When V_O with added H near the a-ZrO2/a-Al2O3 interface (in the amorphous Al2O3, 5.2 Å away from interface 1) is calculated with HSE06 (remark: one site in one model; includes a wider rearrangement of the stack; its depth differs with its charge; this method missed its lab check), the E(+1/-1) − E_V, with E_V of amorphous ZrO2 is 4.37 eV.